With r²SCAN, we obtain for interstitial C at the Σ5 (310)[001] symmetric tilt grain boundary in fluorite CoSi2 (1.12 solute atoms per nm²) (remark: not checked against measurements; a lower structure may exist) an E_seg (best site, relative to the matching site in bulk CoSi2, negative if bound) of -1.77 eV.